{"compound": "clean (110) surface of molybdenum in comparison with amorphous HfO2 bearing 6.7 OH per square nanometer", "system": "initial uptake of MoO2Cl2 with no inhibitor, precursor partial pressure 10 Pa", "method": "transition-state theory on r2SCAN+rVV10 (no better than guessing on published processes)", "remark": "this method missed its lab check on sticking probabilities; first steps on ideal surfaces, not a film's selectivity; one patch of a glass that a learned potential made; this approach missed its lab check on selectivity; uptake on Mo(110) may be too high", "log10 uptake rate on Mo(110) minus log10 uptake rate on HfO2 at 250 °C": 0.0, "log10 uptake rate on Mo(110) minus log10 uptake rate on HfO2 at 400 °C": 0.0, "log10 uptake rate on Mo(110) minus log10 uptake rate on HfO2 at 550 °C": 0.0}